With DFT-PBEsol, we obtain for the (110) surface of TaTe4 (P4/mcc) (18.4 Å film) a surface energy per unit area of 0.3 J/m^2.
With revPBE, we obtain for a (0001) slab of AuAg3 (No. 194) (11.8 Å thin film) (remark: doubtful: it includes the strain energy of another functional's geometry) a surface energy per unit area of 0.5 J/m^2.
With PET-OMAD-S (machine-learned potential), we obtain for a (110) slab of B2 IrAl (19.0 Å thin film) a surface energy per unit area of 2.1 J/m^2.
With DFT-PBE, we obtain for a (10-10) slab of PbSnS2 (No. 166) (3.6 Å thin film) a surface energy per unit area of 0.4 J/m^2.